DFT results

According to DFT-PBEsol, Ru4La2Si3GeN2 (Amm2, orthorhombic) (remark: doubtful: the cell and its end members may not have kept one structure) has a mixing enthalpy with respect to I4/mmm LaRu2Si2N and I4/mmm LaRu2Ge2N of 1.972 meV/atom.